Calculated properties

PBE+D3(BJ) predicts that the (11-20) surface of KSbO3 in R-3 (11.0 Å film) has an E_vac − E_CBM of 3.92 eV.
r2SCAN gives a (10-10) surface slab of potassium hexafluororhodate(IV) (K2RhF6) (about 10 Å thick, with cesium in place of the outermost potassium) an E_vac − E_CBM of 4.48 eV.
PBE0@PBE gives the (110) face of zinc telluride (ZnTe) (d_slab = 17.3 Å) an E_vac − E_CBM of 2.81 eV. As measured, ZnTe (zincblende, F-43m) has an electron affinity of 3.53 eV.
PBEsol gives the (100) face of cadmium(II) oxide (CdO) in P42/mnm (d_slab = 9.2 Å) an E_vac − E_CBM of 5.28 eV.
PBEsol+D3 predicts that a sheet of GaSe has an E_vac − E_CBM of 3.54 eV.
PBE gives the (10-11) face of carbon (C) in R-3 (H-terminated 7.1 Å slab) an E_vac − E_CBM of 0.42 eV.
LDA predicts that the (100) face of Zn3SSe2 in Cmc21 (d_slab = 5.9 Å) has an E_vac − E_CBM of 3.93 eV.
HSE06 predicts that the (001) face of silicon (Si) (H-terminated 9.6 Å slab) has an E_vac − E_CBM of 3.53 eV.
LDA predicts that a nanosheet of MoWSe2Te2 in Pm (1L nanosheet) has an E_vac − E_CBM of 3.82 eV.
PBEsol gives the (10-10) face of Pb3SeTe2 in P-3m1 (d_slab = 11.6 Å) an E_vac − E_CBM of 4.17 eV.
LAK predicts that the (110) face of zinc-blende boron nitride (d_slab = 5.1 Å) has an E_vac − E_CBM of 3.35 eV. Measurements on BN (cubic, F-43m) find an electron affinity of -0.3 eV.
PBE predicts that the (100) face of SnMg2SiN4 in I-4 (d_slab = 9.5 Å) has an E_vac − E_CBM of 5.30 eV.
HSE06@PBE gives the (010) face of sodium sulphate-V (d_slab = 11.9 Å) an E_vac − E_CBM of 1.49 eV.
PBE gives the (11-20) face of aluminum nitride (AlN) (d_slab = 4.7 Å) an E_vac − E_CBM of 3.23 eV. As measured, AlN (wurtzite, P63mc) has an electron affinity of 1.9 eV (298 K).
HSE06@PBE predicts that the (11-20) face of LiNa3S4 in P-6m2 (d_slab = 4.3 Å) has an E_vac − E_CBM of 1.78 eV.
LDA gives the (11-20) face of YTlS2 in R-3m (d_slab = 4.0 Å) an E_vac − E_CBM of 3.39 eV.
LAK predicts that the (110) surface of SiSn in F-43m (12.7 Å film, hydrogen-capped) has an E_vac − E_CBM of 3.18 eV.
PBE gives the (11-20) face of Na3Cl2Br in P-6m2 (d_slab = 4.0 Å) an E_vac − E_CBM of 2.19 eV.
PBE+D3(BJ) gives the (11-20) face of GaInPSb in R3m (d_slab = 4.2 Å) an E_vac − E_CBM of 3.67 eV.
PBE+D3(BJ) predicts that a nanosheet of In2SeS in P3m1 (1L nanosheet) (remark: doubtful) has an E_vac − E_CBM of 4.54 eV.
HSE06 gives the (110) surface of KH in Fm-3m (4.0 Å film) an E_vac − E_CBM of 0.84 eV.
LDA predicts that a nanosheet of CdI2-type hafnium disulphide (3 ML) has an E_vac − E_CBM of 5.63 eV.
PBEsol predicts that the (100) surface of Sc5InN6 in C2/m (14.3 Å film) has an E_vac − E_CBM of 3.38 eV.
vdW-DF-cx gives a nanosheet of Ni2MnCl6 in C2/m (1L nanosheet) an E_vac − E_CBM of 5.63 eV.